First-principles data

With r²SCAN, we obtain for Ti2CdC (space group P63/mmc) a formation energy of -0.63 eV/atom.
With HSE06, we obtain for AgGaS3Zn (space group I-42d) a formation energy of -0.73 eV/atom.